With B3LYP-D4/C-PCM with 12 explicit outer waters, we obtain for [In(NH3)(OH)(H2O)4]²⁺(aq) (six-coordinate octahedral, total spin 0) an average In–NH3 bond length of 2.241 Å, a ⟨r(In–OOH)⟩ of 2.120 Å, an average In–OH₂ bond length of 2.235 Å, a number of solute–H···OH₂ hydrogen bonds to the outer waters of 10 and a number of H-bonds accepted from outer-shell waters of 4.
With B3LYP-D4/C-PCM with 12 explicit outer waters, we obtain for the aqueous species In(NH3)(H2O)5³⁺ (six-coordinate octahedral, total spin 0) an average In–NH3 bond length of 2.216 Å, an average In–OH₂ bond length of 2.217 Å, a number of solute–H···OH₂ hydrogen bonds to the outer waters of 12 and a number of H-bonds accepted from outer-shell waters of 2.